Relaxed structures from a DFT study of the etch step *NH2 + *NH → *N + NH3(g) (NH3 forming from NH2 and a neighbouring NH; once the site has reacted with 3 HBr) on bare GaN(10-10)

They can include metastable forms, forms that only their symmetry keeps from distorting, and reference structures, such as a clean host or a free molecule. Many lattices were held, and may come from another functional. Learned potentials proposed many of the starting structures, and made any amorphous part.

A slab (3 Br, 48 Ga, 3 H and 48 N atoms), relaxed in r2SCAN+rVV10 with the first 48 atoms held:
102
Lattice="10.8451 0 0 -4.9375 9.0948 0 0 0 25" pbc="T T F"
N 8.517 0.959 6
N 0.464 2.475 6
N 3.256 3.991 6
N 6.048 5.507 6
N -2.005 7.022 6
N 0.787 8.538 6
Ga 1.319 0.9 6.248
Ga 4.111 2.416 6.248
Ga 6.903 3.932 6.249
Ga -1.15 5.448 6.248
Ga 1.642 6.963 6.248
Ga 4.434 8.479 6.248
Ga 6.825 0.746 6.797
Ga -1.228 2.262 6.797
Ga 1.564 3.777 6.797
Ga 4.356 5.293 6.797
Ga -3.697 6.809 6.797
Ga -0.904 8.325 6.797
N 3.105 0.939 6.881
N 5.897 2.455 6.882
N -2.155 3.97 6.882
N 0.637 5.486 6.881
N 3.429 7.002 6.881
N -4.624 8.518 6.881
N 7.118 0.207 8.729
N -0.935 1.723 8.729
N 1.857 3.238 8.729
N 4.649 4.754 8.729
N -3.404 6.27 8.729
N -0.612 7.786 8.729
Ga -0.011 0.02 8.779
Ga 2.781 1.536 8.779
Ga 5.574 3.052 8.779
Ga -2.48 4.567 8.779
Ga 0.313 6.083 8.779
Ga 3.105 7.599 8.779
N 1.699 0.199 9.649
Ga 8.215 1.515 9.622
N 4.491 1.715 9.649
Ga 0.163 3.03 9.622
N 7.283 3.232 9.65
Ga 2.955 4.546 9.622
N -0.77 4.747 9.649
Ga 5.747 6.062 9.622
N 2.023 6.262 9.649
Ga -2.306 7.577 9.622
N 4.815 7.778 9.649
Ga 0.486 9.093 9.622
Ga 1.397 0.755 11.5
N 8.521 0.952 11.487
Ga 4.184 2.273 11.512
N 0.471 2.465 11.473
Ga 6.949 3.795 11.488
N 3.262 3.989 11.484
Ga -1.078 5.326 11.486
N 6.064 5.534 11.496
Ga 1.735 6.844 11.483
N -2.022 7.029 11.493
Ga 4.52 8.337 11.502
N 0.768 8.541 11.493
N 8.672 3.983 12.321
N 0.651 5.499 12.319
Ga 6.799 0.78 12.363
N 3.067 0.964 12.437
Ga -1.23 2.297 12.356
N 5.876 2.48 12.405
Ga 1.552 3.788 12.373
Ga 4.365 5.316 12.384
N 3.433 7.034 12.406
Ga -0.949 8.334 12.417
N -4.632 8.549 12.445
Ga -3.688 6.833 12.473
Ga 10.809 0.063 14.248
Ga 8.299 4.453 14.168
N 4.679 4.752 14.233
Ga 0.475 6.06 14.165
N -0.571 7.726 14.242
N 7.123 0.168 14.27
Ga 2.808 1.597 14.294
N -0.919 1.79 14.251
Ga 5.569 3.023 14.348
N 1.799 3.271 14.279
N 7.456 6.239 14.321
Ga 3.101 7.55 14.284
Ga 5.311 0.11 14.925
Ga 8.139 1.65 14.88
Ga 2.924 4.67 14.94
N -0.861 4.933 14.984
N 4.471 1.71 15.137
N 7.275 3.213 15.109
N 2.057 6.26 15.147
N 4.841 7.788 15.113
Ga 0.041 3.261 15.206
Ga 5.764 6.042 15.222
N 1.568 0.435 15.256
Ga -1.785 6.664 15.366
H -2.912 8.72 15.667
H 1.285 0.971 16.089
H 4.685 8.027 16.095
Br 0.237 2.611 17.446
Br 5.574 5.473 17.456
Br -1.812 7.494 17.512

A slab (3 Br, 48 Ga, 3 H and 48 N atoms), relaxed in r2SCAN+rVV10 with the first 48 atoms held:
102
Lattice="10.8451 0 0 -4.9375 9.0948 0 0 0 25" pbc="T T F"
N 8.517 0.959 6
N 0.464 2.475 6
N 3.256 3.991 6
N 6.048 5.507 6
N -2.005 7.022 6
N 0.787 8.538 6
Ga 1.319 0.9 6.248
Ga 4.111 2.416 6.248
Ga 6.903 3.932 6.249
Ga -1.15 5.448 6.248
Ga 1.642 6.963 6.248
Ga 4.434 8.479 6.248
Ga 6.825 0.746 6.797
Ga -1.228 2.262 6.797
Ga 1.564 3.777 6.797
Ga 4.356 5.293 6.797
Ga -3.697 6.809 6.797
Ga -0.904 8.325 6.797
N 3.105 0.939 6.881
N 5.897 2.455 6.882
N -2.155 3.97 6.882
N 0.637 5.486 6.881
N 3.429 7.002 6.881
N -4.624 8.518 6.881
N 7.118 0.207 8.729
N -0.935 1.723 8.729
N 1.857 3.238 8.729
N 4.649 4.754 8.729
N -3.404 6.27 8.729
N -0.612 7.786 8.729
Ga -0.011 0.02 8.779
Ga 2.781 1.536 8.779
Ga 5.574 3.052 8.779
Ga -2.48 4.567 8.779
Ga 0.313 6.083 8.779
Ga 3.105 7.599 8.779
N 1.699 0.199 9.649
Ga 8.215 1.515 9.622
N 4.491 1.715 9.649
Ga 0.163 3.03 9.622
N 7.283 3.232 9.65
Ga 2.955 4.546 9.622
N -0.77 4.747 9.649
Ga 5.747 6.062 9.622
N 2.023 6.262 9.649
Ga -2.306 7.577 9.622
N 4.815 7.778 9.649
Ga 0.486 9.093 9.622
Ga 1.396 0.769 11.502
N 8.524 0.951 11.478
Ga 4.179 2.281 11.504
N 0.482 2.479 11.476
Ga 6.944 3.8 11.483
N 3.256 3.986 11.486
Ga -1.079 5.314 11.485
N 6.047 5.529 11.5
Ga 1.734 6.845 11.484
N -2.013 7.027 11.486
Ga 4.526 8.332 11.51
N 0.762 8.546 11.497
N 8.664 3.973 12.317
N 0.643 5.499 12.305
Ga 6.818 0.771 12.354
Ga -1.222 2.29 12.351
N 5.869 2.469 12.416
Ga 1.56 3.8 12.412
Ga 4.323 5.326 12.394
Ga -3.689 6.847 12.432
N 3.416 7.043 12.397
Ga -0.953 8.334 12.412
N -4.616 8.564 12.434
N 3.081 0.977 12.463
Ga 0.493 6.043 14.148
N -0.92 1.789 14.225
Ga 8.3 4.431 14.164
N 4.647 4.747 14.246
N -0.592 7.722 14.241
Ga 10.768 0.029 14.287
N 7.139 0.185 14.261
Ga 2.735 1.623 14.274
Ga 5.605 3.08 14.292
N 1.802 3.307 14.313
N -3.371 6.22 14.288
Ga 3.142 7.547 14.339
Ga 5.386 0.008 14.903
Ga 8.169 1.646 14.917
Ga 5.691 6.196 14.932
N -0.864 4.929 14.972
N 4.494 1.669 15.125
N 7.268 3.208 15.143
N 2.028 6.292 15.136
N 4.833 7.795 15.133
Ga 0.033 3.248 15.208
Ga 2.927 4.667 15.235
N 1.567 0.446 15.266
Ga -1.785 6.637 15.36
H -2.916 8.723 15.664
H 1.245 0.95 16.105
H 4.37 1.98 16.097
Br -0.094 2.484 17.418
Br 3.608 3.974 17.382
Br -1.935 7.411 17.523

A slab (3 Br, 48 Ga, 3 H and 48 N atoms), relaxed in r2SCAN+rVV10 with the first 48 atoms held:
102
Lattice="10.8451 0 0 -4.9375 9.0948 0 0 0 25" pbc="T T F"
N 8.517 0.959 6
N 0.464 2.475 6
N 3.256 3.991 6
N 6.048 5.507 6
N -2.005 7.022 6
N 0.787 8.538 6
Ga 1.319 0.9 6.248
Ga 4.111 2.416 6.248
Ga 6.903 3.932 6.249
Ga -1.15 5.448 6.248
Ga 1.642 6.963 6.248
Ga 4.434 8.479 6.248
Ga 6.825 0.746 6.797
Ga -1.228 2.262 6.797
Ga 1.564 3.777 6.797
Ga 4.356 5.293 6.797
Ga -3.697 6.809 6.797
Ga -0.904 8.325 6.797
N 3.105 0.939 6.881
N 5.897 2.455 6.882
N -2.155 3.97 6.882
N 0.637 5.486 6.881
N 3.429 7.002 6.881
N -4.624 8.518 6.881
N 7.118 0.207 8.729
N -0.935 1.723 8.729
N 1.857 3.238 8.729
N 4.649 4.754 8.729
N -3.404 6.27 8.729
N -0.612 7.786 8.729
Ga -0.011 0.02 8.779
Ga 2.781 1.536 8.779
Ga 5.574 3.052 8.779
Ga -2.48 4.567 8.779
Ga 0.313 6.083 8.779
Ga 3.105 7.599 8.779
N 1.699 0.199 9.649
Ga 8.215 1.515 9.622
N 4.491 1.715 9.649
Ga 0.163 3.03 9.622
N 7.283 3.232 9.65
Ga 2.955 4.546 9.622
N -0.77 4.747 9.649
Ga 5.747 6.062 9.622
N 2.023 6.262 9.649
Ga -2.306 7.577 9.622
N 4.815 7.778 9.649
Ga 0.486 9.093 9.622
Ga 1.397 0.759 11.5
N 8.515 0.955 11.484
Ga 4.181 2.275 11.501
N 0.467 2.467 11.474
Ga 6.951 3.792 11.483
N 3.258 3.989 11.488
Ga -1.087 5.325 11.485
N 6.056 5.527 11.493
Ga 1.731 6.854 11.485
N -2.003 7.043 11.494
Ga 4.517 8.341 11.511
N 0.757 8.544 11.495
N 8.67 3.97 12.318
N 0.635 5.514 12.319
Ga 6.801 0.759 12.383
N 3.083 0.967 12.442
Ga -1.233 2.282 12.374
N 5.867 2.475 12.408
Ga 1.533 3.804 12.356
Ga 4.342 5.339 12.363
Ga -3.684 6.855 12.418
N 3.419 7.038 12.404
N -4.624 8.568 12.438
Ga -0.93 8.335 12.469
N 7.103 0.19 14.231
Ga 2.761 1.583 14.244
N 1.794 3.266 14.248
Ga 8.297 4.427 14.164
Ga 0.446 6.089 14.164
N 7.467 6.211 14.244
Ga 10.767 0.04 14.294
N -0.932 1.797 14.283
Ga 5.618 3.042 14.285
N 4.68 4.74 14.271
Ga 3.131 7.598 14.346
N -0.592 7.769 14.318
Ga 8.126 1.615 14.942
Ga 2.882 4.691 14.877
Ga 5.713 6.227 14.931
N -0.874 4.936 14.979
N 4.469 1.71 15.112
N 7.269 3.21 15.148
N 2.044 6.268 15.105
N 4.828 7.803 15.139
Ga 0.039 3.269 15.203
Ga 0.493 9.082 15.221
N 1.573 0.445 15.256
Ga -1.823 6.655 15.36
H -2.939 8.716 15.674
H 1.279 0.981 16.086
H 4.351 1.972 16.094
Br 0.493 2.762 17.443
Br -2.502 7.123 17.509
Br 1.085 8.927 17.452

A slab (3 Br, 48 Ga, 3 H and 48 N atoms), relaxed in r2SCAN+rVV10 with the first 48 atoms held:
102
Lattice="10.8451 0 0 -4.9375 9.0948 0 0 0 25" pbc="T T F"
N 8.517 0.959 6
N 0.464 2.475 6
N 3.256 3.991 6
N 6.048 5.507 6
N -2.005 7.022 6
N 0.787 8.538 6
Ga 1.319 0.9 6.248
Ga 4.111 2.416 6.248
Ga 6.903 3.932 6.249
Ga -1.15 5.448 6.248
Ga 1.642 6.963 6.248
Ga 4.434 8.479 6.248
Ga 6.825 0.746 6.797
Ga -1.228 2.262 6.797
Ga 1.564 3.777 6.797
Ga 4.356 5.293 6.797
Ga -3.697 6.809 6.797
Ga -0.904 8.325 6.797
N 3.105 0.939 6.881
N 5.897 2.455 6.882
N -2.155 3.97 6.882
N 0.637 5.486 6.881
N 3.429 7.002 6.881
N -4.624 8.518 6.881
N 7.118 0.207 8.729
N -0.935 1.723 8.729
N 1.857 3.238 8.729
N 4.649 4.754 8.729
N -3.404 6.27 8.729
N -0.612 7.786 8.729
Ga -0.011 0.02 8.779
Ga 2.781 1.536 8.779
Ga 5.574 3.052 8.779
Ga -2.48 4.567 8.779
Ga 0.313 6.083 8.779
Ga 3.105 7.599 8.779
N 1.699 0.199 9.649
Ga 8.215 1.515 9.622
N 4.491 1.715 9.649
Ga 0.163 3.03 9.622
N 7.283 3.232 9.65
Ga 2.955 4.546 9.622
N -0.77 4.747 9.649
Ga 5.747 6.062 9.622
N 2.023 6.262 9.649
Ga -2.306 7.577 9.622
N 4.815 7.778 9.649
Ga 0.486 9.093 9.622
Ga 1.401 0.777 11.487
N 8.505 0.95 11.495
Ga 4.189 2.267 11.524
N 0.47 2.476 11.473
Ga 6.945 3.787 11.482
N 3.261 3.988 11.506
Ga -1.071 5.332 11.485
N 6.048 5.523 11.478
Ga 1.732 6.849 11.497
N -1.997 7.043 11.476
Ga 4.481 8.331 11.483
N 0.757 8.543 11.509
Ga -1.238 2.299 12.338
N 8.676 3.976 12.3
N 0.643 5.512 12.342
Ga 6.784 0.761 12.42
N 5.881 2.482 12.409
Ga 1.539 3.8 12.383
Ga 4.358 5.333 12.396
Ga -3.678 6.834 12.383
N 3.424 7.039 12.426
N -4.624 8.559 12.395
N 3.049 0.952 12.454
Ga -0.941 8.332 12.478
Ga 10.554 0.005 14.117
Ga 8.305 4.436 14.138
Ga 0.462 6.105 14.196
N -3.366 6.217 14.171
N 7.11 0.17 14.301
Ga 2.855 1.605 14.287
N -0.916 1.788 14.256
N 1.787 3.234 14.286
N 4.717 4.76 14.297
N -0.609 7.761 14.316
Ga 5.591 3.009 14.352
Ga 3.13 7.575 14.383
Ga 8.122 1.629 14.942
Ga 2.926 4.643 14.903
N -0.868 4.94 14.978
Ga 5.789 6.207 15.009
N 4.485 1.736 15.125
N 7.295 3.224 15.131
N 2.077 6.222 15.12
Ga 5.35 0.071 15.237
Ga 0.034 3.274 15.211
N 4.873 7.81 15.178
Ga -1.846 6.654 15.336
N 1.977 0.522 15.858
H -3.462 8.728 15.952
H 2.843 0.388 16.395
H 1.428 1.186 16.434
Br -3.185 6.6 17.31
Br 0.149 2.71 17.482
Br 0.448 8.419 17.455

A slab (3 Br, 48 Ga and 47 N atoms), relaxed in r2SCAN+rVV10 with the first 48 atoms held:
98
Lattice="10.8451 0 0 -4.9375 9.0948 0 0 0 25" pbc="T T F"
N 8.517 0.959 6
N 0.464 2.475 6
N 3.256 3.991 6
N 6.048 5.507 6
N -2.005 7.022 6
N 0.787 8.538 6
Ga 1.319 0.9 6.248
Ga 4.111 2.416 6.248
Ga 6.903 3.932 6.249
Ga -1.15 5.448 6.248
Ga 1.642 6.963 6.248
Ga 4.434 8.479 6.248
Ga 6.825 0.746 6.797
Ga -1.228 2.262 6.797
Ga 1.564 3.777 6.797
Ga 4.356 5.293 6.797
Ga -3.697 6.809 6.797
Ga -0.904 8.325 6.797
N 3.105 0.939 6.881
N 5.897 2.455 6.882
N -2.155 3.97 6.882
N 0.637 5.486 6.881
N 3.429 7.002 6.881
N -4.624 8.518 6.881
N 7.118 0.207 8.729
N -0.935 1.723 8.729
N 1.857 3.238 8.729
N 4.649 4.754 8.729
N -3.404 6.27 8.729
N -0.612 7.786 8.729
Ga -0.011 0.02 8.779
Ga 2.781 1.536 8.779
Ga 5.574 3.052 8.779
Ga -2.48 4.567 8.779
Ga 0.313 6.083 8.779
Ga 3.105 7.599 8.779
N 1.699 0.199 9.649
Ga 8.215 1.515 9.622
N 4.491 1.715 9.649
Ga 0.163 3.03 9.622
N 7.283 3.232 9.65
Ga 2.955 4.546 9.622
N -0.77 4.747 9.649
Ga 5.747 6.062 9.622
N 2.023 6.262 9.649
Ga -2.306 7.577 9.622
N 4.815 7.778 9.649
Ga 0.486 9.093 9.622
Ga 1.391 0.763 11.503
N 8.522 0.945 11.464
Ga 4.196 2.265 11.506
N 0.448 2.467 11.491
Ga 6.955 3.797 11.487
N 3.261 3.978 11.482
Ga -1.08 5.323 11.491
N 6.067 5.538 11.497
Ga 1.726 6.854 11.487
N -1.996 7.043 11.504
Ga 4.508 8.329 11.507
N 0.753 8.541 11.483
Ga 1.54 3.811 12.329
N 8.672 3.983 12.336
N 0.636 5.515 12.344
Ga 6.801 0.774 12.358
N 3.067 0.95 12.436
Ga 9.567 2.274 12.37
N 5.88 2.486 12.385
Ga 4.351 5.326 12.355
Ga -3.669 6.853 12.43
N 3.418 7.018 12.393
Ga -0.915 8.335 12.48
N -4.624 8.564 12.451
N 7.12 0.174 14.141
Ga 2.92 1.633 14.246
N 1.824 3.239 14.245
Ga 8.298 4.43 14.203
N 4.684 4.72 14.239
Ga 0.442 6.084 14.211
N 9.85 1.74 14.308
Ga 5.616 3.002 14.331
N -3.357 6.226 14.283
Ga 3.093 7.58 14.325
N -0.558 7.767 14.35
Ga 5.721 9.089 14.267
Ga 0.019 3.242 14.901
Ga 2.913 4.682 14.887
Ga 5.706 6.186 14.908
N -0.839 4.875 15.008
Ga 5.444 0.114 15.142
Ga 8.039 1.548 15.138
N 4.511 1.725 15.139
N 7.279 3.223 15.144
N 2.047 6.241 15.138
N 4.795 7.743 15.13
Ga -1.867 6.794 15.394
Br 1.613 0.35 15.904
Br 7 0.363 17.184
Br -1.916 6.799 17.682

A slab (3 Br, 48 Ga and 47 N atoms), relaxed in r2SCAN+rVV10 with the first 48 atoms held:
98
Lattice="10.8451 0 0 -4.9375 9.0948 0 0 0 25" pbc="T T F"
N 8.517 0.959 6
N 0.464 2.475 6
N 3.256 3.991 6
N 6.048 5.507 6
N -2.005 7.022 6
N 0.787 8.538 6
Ga 1.319 0.9 6.248
Ga 4.111 2.416 6.248
Ga 6.903 3.932 6.249
Ga -1.15 5.448 6.248
Ga 1.642 6.963 6.248
Ga 4.434 8.479 6.248
Ga 6.825 0.746 6.797
Ga -1.228 2.262 6.797
Ga 1.564 3.777 6.797
Ga 4.356 5.293 6.797
Ga -3.697 6.809 6.797
Ga -0.904 8.325 6.797
N 3.105 0.939 6.881
N 5.897 2.455 6.882
N -2.155 3.97 6.882
N 0.637 5.486 6.881
N 3.429 7.002 6.881
N -4.624 8.518 6.881
N 7.118 0.207 8.729
N -0.935 1.723 8.729
N 1.857 3.238 8.729
N 4.649 4.754 8.729
N -3.404 6.27 8.729
N -0.612 7.786 8.729
Ga -0.011 0.02 8.779
Ga 2.781 1.536 8.779
Ga 5.574 3.052 8.779
Ga -2.48 4.567 8.779
Ga 0.313 6.083 8.779
Ga 3.105 7.599 8.779
N 1.699 0.199 9.649
Ga 8.215 1.515 9.622
N 4.491 1.715 9.649
Ga 0.163 3.03 9.622
N 7.283 3.232 9.65
Ga 2.955 4.546 9.622
N -0.77 4.747 9.649
Ga 5.747 6.062 9.622
N 2.023 6.262 9.649
Ga -2.306 7.577 9.622
N 4.815 7.778 9.649
Ga 0.486 9.093 9.622
Ga 1.394 0.763 11.503
N 8.524 0.951 11.489
Ga 4.191 2.272 11.509
N 0.468 2.467 11.47
Ga 6.949 3.795 11.483
N 3.26 3.982 11.486
Ga -1.08 5.317 11.487
N 6.055 5.533 11.499
Ga 1.729 6.849 11.483
N -2.011 7.031 11.489
Ga 4.513 8.33 11.508
N 0.76 8.547 11.499
N 8.668 3.971 12.31
N 0.645 5.505 12.309
Ga 6.806 0.777 12.367
N 3.069 0.963 12.442
Ga -1.227 2.294 12.368
N 5.88 2.484 12.405
Ga 1.537 3.796 12.363
Ga 4.34 5.325 12.369
Ga -3.679 6.847 12.438
N 3.413 7.031 12.404
Ga -0.95 8.33 12.437
N -4.625 8.562 12.444
Ga 8.312 4.438 14.163
Ga 0.444 6.056 14.162
Ga 10.678 0.015 14.264
N 7.12 0.175 14.264
Ga 2.869 1.666 14.261
N -0.914 1.791 14.274
Ga 5.606 3.032 14.345
N 1.793 3.26 14.257
N 4.669 4.736 14.269
N 7.47 6.208 14.276
Ga 3.102 7.555 14.342
N -0.582 7.726 14.277
Ga 5.318 0.116 14.912
Ga 8.141 1.639 14.911
Ga 2.884 4.674 14.921
N -0.868 4.922 14.942
Ga 5.703 6.211 14.916
N 4.505 1.732 15.138
N 7.29 3.218 15.142
N 2.024 6.251 15.14
N 4.79 7.774 15.138
Ga 0.045 3.267 15.251
Ga -1.827 6.688 15.405
Br 1.702 0.191 15.788
Br 0.383 2.957 17.514
Br -1.909 6.801 17.697

A slab (3 Br, 48 Ga and 47 N atoms), relaxed in r2SCAN+rVV10 with the first 48 atoms held:
98
Lattice="10.8451 0 0 -4.9375 9.0948 0 0 0 25" pbc="T T F"
N 8.517 0.959 6
N 0.464 2.475 6
N 3.256 3.991 6
N 6.048 5.507 6
N -2.005 7.022 6
N 0.787 8.538 6
Ga 1.319 0.9 6.248
Ga 4.111 2.416 6.248
Ga 6.903 3.932 6.249
Ga -1.15 5.448 6.248
Ga 1.642 6.963 6.248
Ga 4.434 8.479 6.248
Ga 6.825 0.746 6.797
Ga -1.228 2.262 6.797
Ga 1.564 3.777 6.797
Ga 4.356 5.293 6.797
Ga -3.697 6.809 6.797
Ga -0.904 8.325 6.797
N 3.105 0.939 6.881
N 5.897 2.455 6.882
N -2.155 3.97 6.882
N 0.637 5.486 6.881
N 3.429 7.002 6.881
N -4.624 8.518 6.881
N 7.118 0.207 8.729
N -0.935 1.723 8.729
N 1.857 3.238 8.729
N 4.649 4.754 8.729
N -3.404 6.27 8.729
N -0.612 7.786 8.729
Ga -0.011 0.02 8.779
Ga 2.781 1.536 8.779
Ga 5.574 3.052 8.779
Ga -2.48 4.567 8.779
Ga 0.313 6.083 8.779
Ga 3.105 7.599 8.779
N 1.699 0.199 9.649
Ga 8.215 1.515 9.622
N 4.491 1.715 9.649
Ga 0.163 3.03 9.622
N 7.283 3.232 9.65
Ga 2.955 4.546 9.622
N -0.77 4.747 9.649
Ga 5.747 6.062 9.622
N 2.023 6.262 9.649
Ga -2.306 7.577 9.622
N 4.815 7.778 9.649
Ga 0.486 9.093 9.622
Ga 1.393 0.763 11.501
N 8.513 0.94 11.47
Ga 4.194 2.267 11.511
N 0.471 2.468 11.463
Ga 6.948 3.794 11.484
N 3.253 3.977 11.499
Ga -1.075 5.32 11.486
N 6.052 5.531 11.499
Ga 1.729 6.852 11.489
N -2 7.035 11.489
Ga 4.51 8.328 11.505
N 0.77 8.555 11.516
Ga 9.598 2.286 12.329
N 8.669 3.98 12.303
N 0.648 5.503 12.324
Ga 6.829 0.781 12.412
N 5.883 2.477 12.401
Ga 1.529 3.788 12.374
Ga 4.337 5.329 12.369
Ga -3.671 6.844 12.428
N 3.41 7.035 12.414
Ga -0.94 8.332 12.445
N -4.619 8.55 12.429
N 3.065 0.963 12.451
Ga 10.664 0.007 14.234
N -0.936 1.762 14.157
Ga 8.307 4.432 14.159
Ga 0.452 6.052 14.18
N 7.159 0.208 14.329
Ga 2.876 1.648 14.273
Ga 5.62 3.017 14.333
N 1.774 3.241 14.318
N 4.67 4.724 14.259
N -3.36 6.215 14.271
N -0.569 7.727 14.29
Ga 3.107 7.569 14.362
Ga 5.348 0.116 14.935
Ga 2.892 4.676 14.91
Ga 5.714 6.194 14.906
N -0.853 4.902 14.964
N 4.512 1.726 15.143
Ga 8.214 1.658 15.105
N 7.28 3.233 15.13
N 4.81 7.759 15.132
Ga -0.039 3.194 15.158
N 2.034 6.248 15.155
Ga -1.826 6.693 15.399
Br 1.673 0.231 15.822
Br -0.998 2.211 17.223
Br -1.851 6.819 17.693

A slab (3 Br, 48 Ga and 47 N atoms), relaxed in r2SCAN+rVV10 with the first 48 atoms held:
98
Lattice="10.8451 0 0 -4.9375 9.0948 0 0 0 25" pbc="T T F"
N 8.517 0.959 6
N 0.464 2.475 6
N 3.256 3.991 6
N 6.048 5.507 6
N -2.005 7.022 6
N 0.787 8.538 6
Ga 1.319 0.9 6.248
Ga 4.111 2.416 6.248
Ga 6.903 3.932 6.249
Ga -1.15 5.448 6.248
Ga 1.642 6.963 6.248
Ga 4.434 8.479 6.248
Ga 6.825 0.746 6.797
Ga -1.228 2.262 6.797
Ga 1.564 3.777 6.797
Ga 4.356 5.293 6.797
Ga -3.697 6.809 6.797
Ga -0.904 8.325 6.797
N 3.105 0.939 6.881
N 5.897 2.455 6.882
N -2.155 3.97 6.882
N 0.637 5.486 6.881
N 3.429 7.002 6.881
N -4.624 8.518 6.881
N 7.118 0.207 8.729
N -0.935 1.723 8.729
N 1.857 3.238 8.729
N 4.649 4.754 8.729
N -3.404 6.27 8.729
N -0.612 7.786 8.729
Ga -0.011 0.02 8.779
Ga 2.781 1.536 8.779
Ga 5.574 3.052 8.779
Ga -2.48 4.567 8.779
Ga 0.313 6.083 8.779
Ga 3.105 7.599 8.779
N 1.699 0.199 9.649
Ga 8.215 1.515 9.622
N 4.491 1.715 9.649
Ga 0.163 3.03 9.622
N 7.283 3.232 9.65
Ga 2.955 4.546 9.622
N -0.77 4.747 9.649
Ga 5.747 6.062 9.622
N 2.023 6.262 9.649
Ga -2.306 7.577 9.622
N 4.815 7.778 9.649
Ga 0.486 9.093 9.622
Ga 1.387 0.77 11.495
N 8.528 0.955 11.472
Ga 4.204 2.278 11.492
N 0.449 2.464 11.484
Ga 6.957 3.793 11.494
N 3.253 3.978 11.488
Ga -1.081 5.322 11.491
N 6.057 5.53 11.492
Ga 1.727 6.85 11.493
N -1.995 7.046 11.498
Ga 4.491 8.331 11.495
N 0.764 8.544 11.48
N 8.677 3.977 12.333
N 0.636 5.509 12.341
Ga 6.809 0.774 12.369
N 3.068 0.945 12.426
Ga 9.59 2.284 12.4
N 5.875 2.484 12.402
Ga 1.523 3.8 12.354
Ga 4.346 5.318 12.369
Ga -3.669 6.838 12.42
N 3.423 7.02 12.407
N -4.622 8.564 12.447
Ga -0.901 8.327 12.476
Ga 10.537 0.014 14.193
N 7.127 0.175 14.156
Ga 2.971 1.742 14.166
N 1.791 3.237 14.248
Ga 8.323 4.404 14.199
Ga 0.443 6.056 14.208
N -3.364 6.196 14.239
N 9.869 1.774 14.324
N 4.678 4.72 14.265
Ga 3.095 7.576 14.345
N -0.54 7.758 14.321
Ga 5.612 3 14.354
Ga 2.9 4.659 14.923
Ga 5.728 6.186 14.907
N -0.867 4.92 15.054
N 2.052 6.235 15.142
Ga 5.437 0.085 15.153
Ga 8.051 1.54 15.172
N 4.477 1.698 15.163
N 7.28 3.211 15.153
N 4.832 7.76 15.157
Ga 0.042 3.216 15.264
Ga -1.853 6.748 15.343
Br 6.944 0.337 17.187
Br 0.599 2.378 17.342
Br -2.509 7.725 17.301
